Simulation summary

Compound & Symmetry & Functional & Isochoric specific heat at 298 K [J/(g K)] \\
\hline
rubidium barium phosphate & Pnma & r2SCAN & 0.406 \\
NaLuP₂S₆ & P1̄ & r2SCAN & 0.473 \\
SrAu₂S₂ & I4₁/amd & r2SCAN+rVV10 & 0.214 \\
BaMn₂Sb₂ & I4/mmm & r2SCAN+rVV10 & 0.246 \\
Sr₂ZnPN & P2₁/m & r2SCAN & 0.394 \\
Ag₂HgGeS₄ & Pc & r2SCAN & 0.298 \\
MnBO3 & C2/c & r2SCAN+U & 0.676 \\
RbGdW₂O₈ & C2/c & r2SCAN & 0.307 \\
SrScSi4N7 & P63mc & r2SCAN & 0.577 \\
Sr₂ZnBiAs & P2₁/m & r2SCAN+rVV10 & 0.231 \\
Na₂C₃O₂ & C2/c & r2SCAN & 1.07 \\
FrBaSbS₄ & P2₁/m & r2SCAN+rVV10 & 0.267 \\
CaYAgTe2Se & Cmcm & r2SCAN+rVV10 & 0.255 \\
chalcopyrite AgAlSe2 & I-42d & r2SCAN & 0.315 \\
RbNdSe₂ & R3̄m & r2SCAN+rVV10 & 0.251 \\
CeB₄O₆(OH)₂Cl & Cc & r2SCAN+U & 0.613 \\
Ag₃Mg₂SbO₆ & P3₁12 & r2SCAN & 0.396 \\
Ba₃Al₂F₁₂ & Pnnm & r2SCAN & 0.508 \\
Ti₄O₅ & I4/m & r2SCAN+U & 0.637 \\
AgCuZnF₆ & P3̄1c & r2SCAN & 0.559 \\
DyNbO4 & C2/c & r2SCAN & 0.355 \\
Na₄CuAuAs₂ & C2/m & r2SCAN & 0.381 \\
AgInGeTe₄ & I4̄ & r2SCAN+rVV10 & 0.210 \\
indium antimonate & Cmmm & r2SCAN & 0.371 \\